Simulation summary

Task: estimate the r2SCAN ΔSCF on r2SCAN+rVV10 geometries result for a surface Si atom (bonded to F and 3 O, and to N of the adsorbate; 1.2 Å below the adsorbate-free surface's top heavy atom) beside reacted Zr(NMe2)4 (split into C6H18FN3Zr (with F from the slab, on O and Si) and C2H6N (on Si)) on (101) face of alpha-cristobalite (SiO2) bearing 4.9 fluorine atoms per square nanometer (adsorbate coverage of 0.61 per nm²) (remark: its lab check passed, but had no case like this; other products may be lower).
Answer: core-level Si 2p3/2 binding energy (from the vacuum level of the adsorbate-free surface, calibrated to one measured line) 109.48 eV, core-level Si 2p3/2 binding-energy shift (relative to the substrate's own line) -0.30 eV, initial-state part of the Si 2p3/2 shift (relative to the substrate's own line) 0.08 eV and final-state (screening) part of the Si 2p3/2 shift (relative to the substrate's own line) -0.38 eV

Task: estimate the ωB97M-V//ωB97X-D3(BJ) result for the gas-phase oxidative addition Mo(EtCp)2 + CH4 → MoH(EtCp)2(CH3) (remark: this method missed its lab check on activation energies).
Answer: activation enthalpy at 298 K (from separated reactants, singlet path) 63.3 kJ/mol

Task: estimate the rev-vdW-DF2 result for atomic nitrogen adsorbed on iridium (111) with nitrogen preadsorbed at 3.9 atoms/nm² (simulation cell of 1.03 nm² in the surface plane).
Answer: net Bader charge on the adsorbate -0.70 e, work function change on adsorption 0.12 eV and highest harmonic wavenumber of the adsorbate 582 cm-1

Task: estimate the r2SCAN on HSE06 geometries result for a Rh-for-Hf substitution (Rh_Hf) in HfZrO4 (HZO) (Pc, No. 7) (polar orthorhombic phase, Hf and Zr in alternate (001) planes, charge -2, spin 1/2, about C1 symmetry, nucleus: O with 1 Hf at 2.13 Å, 1 Rh at 2.13 Å and 2 Zr at 2.15 to 2.22 Å, 2.13 Å from the atom with the most spin).
Answer: quadrupole coupling eQVzz/h of ¹⁷O -1.98 MHz and net spin on the atom (in its Voronoi cell) 0.003 electrons

Q: What does r2SCAN with semicore states give for an O atom (bonded to 3 In and 1 Zn at 1.88 to 2.24 Å) in amorphous 4:1:1 indium-gallium-zinc oxide (pristine, quenched model 7) (remark: such values missed their lab check; a learned potential made the glass)?
A: The quadrupole coupling C_Q of ¹⁷O is -1.11 MHz.

Task: estimate the r2SCAN result for an O vacancy with added F near the interface of Al2SiO5 on GaN(0001) (1.1 Å into the amorphous Al2SiO5 from interface 2, the N face, (000-1), of GaN against Al2SiO5) (remark: one site in one model; not checked against measurements).
Answer: binding energy (positive if bound) relative to a free F atom (charge +1 before and after) 6.86 eV and binding energy (positive if bound) relative to a free F atom (Fermi level at the CBM of GaN) 5.78 eV

Task: estimate the rev-vdW-DF2 result for SiH2CH3 adsorbed on Si-terminated CoSi2(111) precovered with 5.4 Co per nm² (simulation cell of 1.12 nm² in the surface plane) (remark: this method missed its lab check on clean surfaces).
Answer: formation energy (against CH4(g), SiH4(g) and H2(g)) -2.07 eV and change in adsorption energy from the clean surface (positive if weaker) -1.43 eV

Q: What does TASK give for O interstitial near the amorphous HfO2/amorphous InGa3Zn2O8 interface (distance to interface 2 = 3.4 Å, in a-HfO2, local coordination 2 Hf + 1 O at q = +2, 3 Hf at q = -2) (remark: one site in one model; includes a wider rearrangement of the stack; not converged with the cell's size; the same calculation in HSE06 missed its lab check)?
A: The effective correlation energy U (charge +1) is 1.03 eV.